DFT results

InZn4Cu5 (space group P4/mmm, #123)
functional: MACE-MPA-0 (machine-learned potential)
shear modulus (Hill average): 27.09 GPa
Young's modulus (Hill average): 74.79 GPa
elastic constant C11: 112.1 GPa
elastic constant C12: 102.6 GPa
elastic constant C13: 95.10 GPa
elastic constant C33: 127.2 GPa

Mg2Ti5 (space group C2/m, #12), under uniaxial strain of +2.25% in the [010] direction
functional: DFT-PBEsol
calculated band gap: 0.0 eV